DFT results

Task: estimate the DFT (PBEsol) result for the Cd solute atom at the (111) surface of Pd (Fm-3m, #225) (substitutional Cd in the Pd edge row of a close-packed step (type B, triangular microfacet), Cd–Cd spacing 8.2 Å along the step, unreconstructed vicinal (332) with 12.7 Å terraces).
Answer: height above the unrelaxed step edge 0.08 Å, offset from the unrelaxed step edge towards the lower terrace 0.00 Å and shortest Cd-Pd distance 2.76 Å

Q: What does DFT (PBEsol) give for the solute Sn on the (110) surface of Mo (Im-3m) (unreconstructed, with the step along [1-11], on the vicinal (5 4 -1) surface with terraces 11.5 Å wide, one Sn per 8.1 Å of step, with Sn in place of a step-edge Mo atom)?
A: The height above the unrelaxed step edge is 0.22 Å, the offset from the unrelaxed step edge towards the lower terrace is 0.10 Å and the shortest Sn-Mo distance is 2.77 Å.